Calculated properties

At the CCSD(T)//ωB97X-D3(BJ) level, the gas-phase silylation MoBr4 + SiH4 → Mo(SiH3)Br3 + HBr (remark: not checked against measurements) shows an enthalpy change from reactants to products at 298 K of 86.0 kJ/mol.

According to ωB97M(2)//PBE0-D3(BJ), the gas-phase reaction Ga(NEt2) → GaH + EtN=CHMe (remark: not checked against measurements) has a reaction enthalpy change, ΔH_rxn (298 K) of 158.3 kJ/mol.

According to PW6B95-D3(BJ)//ωB97X-D3(BJ), the gas-phase abstraction Ru(C6H6)(chd) + Cl → Ru(cyclo[CH2CHCHCHCHCH])(C6H6) + HCl (chd: 1,3-cyclohexadiene) (remark: the same calculation in ωB97M-V missed its lab check on transition metals' reaction enthalpies) has an enthalpy change from reactants to products at 298 K of -82.1 kJ/mol.

According to ωB97M-V//PBE0-D3(BJ), the gas-phase reaction B(OtBu)3 + H2O → B(OH)(OtBu)2 + tBuOH (remark: not checked against measurements) has a reaction enthalpy change, ΔH_rxn (298 K) of 1.9 kJ/mol, a Gibbs free energy of reaction at 298 K and 1 bar of -11 kJ/mol, a Gibbs free energy of reaction at 500 K and 1 bar of -22 kJ/mol and a Gibbs free energy of reaction at 700 K and 1 bar of -33 kJ/mol.

According to r2SCAN-D4//PBE0-D3(BJ), the gas-phase reaction PH2(iBu) → PH3 + Me2C=CH2 (remark: not checked against measurements) has a reaction enthalpy change, ΔH_rxn (298 K) of 77.9 kJ/mol.

At the r2SCAN-D4//PBE0-D3(BJ) level, the gas-phase reaction Ta(OMe)5 + NH3 → Ta(NH2)(OMe)4 + MeOH (remark: not checked against measurements) shows a reaction enthalpy change, ΔH_rxn (298 K) of 48.9 kJ/mol.

According to PBE0-D3(BJ)//ωB97X-D3(BJ), the insertion channel of the gas-phase SiCl2 + HfCl4 reaction leading to Hf(SiCl3)Cl3 (remark: the same calculation in ωB97M-V missed its lab check on transition metals' reaction enthalpies; the bond is only partly broken in the product) has an enthalpy change from reactants to products at 298 K of -53.1 kJ/mol.

At the ωB97M-V//PBE0-D3(BJ) level, the gas-phase reaction Si(NHEt)(NMe2)3 → SiH(NMe2)3 + HN=CHMe (remark: not checked against measurements) shows a reaction enthalpy change, ΔH_rxn (298 K) of 160.4 kJ/mol, a Gibbs free energy of reaction at 298 K and 1 bar of 106 kJ/mol, a Gibbs free energy of reaction at 500 K and 1 bar of 68 kJ/mol and a Gibbs free energy of reaction at 700 K and 1 bar of 31 kJ/mol.

At the PBE0-D3(BJ) level, the gas-phase reaction SiH3(iBu) → SiH2 + isobutane shows a reaction enthalpy change, ΔH_rxn (298 K) of 231.5 kJ/mol and a reaction entropy at 298 K and 1 bar of 142 J/(mol K).

At the r2SCAN-D4//PBE0-D3(BJ) level, the gas-phase reaction Ru(CH2CHCH2)2(cod) → Ru(cod) + CH2CHCH2CH2CHCH2 (cod: 1,5-cyclooctadiene) (remark: not checked against measurements) shows a molar enthalpy of reaction at 298 K of 291.0 kJ/mol.

At the ωB97M-V//PBE0-D3(BJ) level, the gas-phase reaction SiH3Cl → SiH3 + Cl (remark: not checked against measurements) shows a molar enthalpy of reaction at 298 K of 460.5 kJ/mol.

According to ωB97M-V//ωB97X-D3(BJ), the metathesis reaction Pt(CH3)2(CO)2 + SiH2Cl2 → Pt(CH3)Cl(CO)2 + SiH2ClCH3 in the gas phase (remark: not checked against measurements) has an enthalpy change from reactants to products at 298 K of -13.6 kJ/mol, a reaction Gibbs energy ΔrG at 100 °C and 1 bar of -15.1 kJ/mol, a reaction Gibbs energy ΔrG at 200 °C and 1 bar of -15.6 kJ/mol, a reaction Gibbs energy ΔrG at 300 °C and 1 bar of -16.1 kJ/mol and a reaction Gibbs energy ΔrG at 400 °C and 1 bar of -16.7 kJ/mol.